First-principles data

Task: estimate the r2SCAN result for an Al–vacancy defect pair (Al_Si–V_N) in Si2N2O (Cmc21) (charge 0, C1 symmetry, atom: the defect's Al, with 1 O and 2 N as neighbours).
Answer: single-atom (Einstein) wavenumber (stiffest axis, with all other atoms held) 645 cm-1, single-atom (Einstein) wavenumber (middle axis, with all other atoms held) 573 cm-1 and single-atom (Einstein) wavenumber (softest axis, with all other atoms held) 210 cm-1

Q: What does r2SCAN give for C on O's site next to F on O's site in alpha-Al2O3 (R-3c) (charge -3, C1 symmetry, atom: the defect's C, with 5 Al as neighbours)?
A: The single-atom (Einstein) wavenumber (stiffest axis, with all other atoms held) is 935 cm-1, the single-atom (Einstein) wavenumber (middle axis, with all other atoms held) is 813 cm-1 and the single-atom (Einstein) wavenumber (softest axis, with all other atoms held) is 628 cm-1.

Q: What does r2SCAN give for Mg on Ga's site next to O on As's site in zinc-blende GaAs (F-43m) (charge 0, Cs symmetry, atom: the defect's Mg, with 1 O and 3 As as neighbours)?
A: The single-atom (Einstein) wavenumber (stiffest axis, with all other atoms held) is 324 cm-1, the single-atom (Einstein) wavenumber (middle axis, with all other atoms held) is 253 cm-1 and the single-atom (Einstein) wavenumber (softest axis, with all other atoms held) is 243 cm-1.

Task: estimate the r2SCAN result for a P–Ga defect pair (P_N–Ga_i) in GaN (charge +3, Cs symmetry, atom: the defect's P, with 5 Ga as neighbours).
Answer: single-atom (Einstein) wavenumber (stiffest axis, with all other atoms held) 428 cm-1, single-atom (Einstein) wavenumber (middle axis, with all other atoms held) 421 cm-1 and single-atom (Einstein) wavenumber (softest axis, with all other atoms held) 384 cm-1

Q: What does r2SCAN give for Mg on Ga's site next to N on P's site in zinc-blende GaP (F-43m) (charge -1, C3v symmetry, atom: the defect's N, with 3 Ga and 1 Mg as neighbours)?
A: The single-atom (Einstein) wavenumber (stiffest axis, with all other atoms held) is 502 cm-1, the single-atom (Einstein) wavenumber (middle axis, with all other atoms held) is 501 cm-1 and the single-atom (Einstein) wavenumber (softest axis, with all other atoms held) is 465 cm-1.

Q: What does r2SCAN give for N on Ge's site next to Sn on Ge's site in diamond-cubic Ge (Fd-3m) (at the measured lattice, charge 0, C3v symmetry, atom: the defect's N, with 3 Ge and 1 Sn as neighbours)?
A: The single-atom (Einstein) wavenumber (stiffest axis, with all other atoms held) is 394 cm-1, the single-atom (Einstein) wavenumber (middle axis, with all other atoms held) is 347 cm-1 and the single-atom (Einstein) wavenumber (softest axis, with all other atoms held) is 347 cm-1.

Task: estimate the RPBE at r2SCAN's lattice result for substitutional Na on the Zn site (Na_Zn) in ZnO (charge -1, C3v symmetry, atom: the defect's Na, with 4 O as neighbours).
Answer: single-atom (Einstein) wavenumber (stiffest axis, with all other atoms held) 302 cm-1

Q: What does r2SCAN give for P on In's site next to S on P's site in zinc-blende InP (F-43m) (charge +1, C3v symmetry, atom: the defect's P, with 3 P as neighbours) (remark: further local modes may be missing)?
A: The single-atom (Einstein) wavenumber (stiffest axis, with all other atoms held) is 294 cm-1, the single-atom (Einstein) wavenumber (middle axis, with all other atoms held) is 294 cm-1 and the single-atom (Einstein) wavenumber (softest axis, with all other atoms held) is 262 cm-1.